At the PBEsol level, tetragonal Ag₅Cu₃ [I4mm, tetragonal] shows an elastic modulus C33 of 147.4 GPa, an elastic modulus C44 of 62.00 GPa, an isotropic Poisson ratio (VRH) of 0.371, a polycrystalline longitudinal sound velocity of 4.207 km/s, a transverse sound velocity vt of the polycrystalline aggregate of 1.903 km/s and a θD^el of 260.7 K.

At the optB88-vdW level, hexagonal Ti₂TaCu₆ [P6/mmm, hexagonal] shows an electronic density of states near the Fermi level (within about 0.2 eV) of 0.534 states/eV per atom.

At the r2SCAN50 level, Ba2BiSb3O8 [Cm] shows a computed E_gap of 6.60 eV.

According to r2SCAN, trigonal ZrCo₂P₂ [P3̄m1, trigonal] has a cell volume per atom of 13.9 Å3/atom.

At the PBEsol level, CdHg3S4 [R3m] shows a cell volume per atom of 25.3 Å3/atom.

According to PBE0, rhombohedral Ga₄B₃N₇ [R3m, rhombohedral] has a computed E_gap of 4.80 eV.

According to HSE06, MnFe4Pt3Pd4 [Pmmm] (remark: not the ground state) has an electronic density of states near the Fermi level (within about 0.4 eV) of 0.341 states/eV per atom, a spin polarization near the Fermi level of -36.07 % and a maximum spin magnetic moment on a single atom of 4.362 Bohr magnetons.

According to r2SCAN+rVV10, monoclinic NiAg₅In₄ [C2/m, monoclinic] has an electronic density of states near the Fermi level (within about 0.2 eV) of 0.410 states/eV per atom.